DFT results

m-ZrO₂, vacancy–vacancy defect pair (V_{O}–V_{O}), charge -1, spin 1/2, on the O site with 4 Zr at a mean 2.21 Å and the O site with 4 Zr at a mean 2.21 Å, about Ci symmetry, nucleus: O with 3 Zr at 2.05 to 2.13 Å, 3.66 Å from the atom with the most spin, mean of 2 alike; r²SCAN on HSE06 geometries; CQ(¹⁷O): 0.40 MHz; atomic spin population (Voronoi partitioning): 0.028 electrons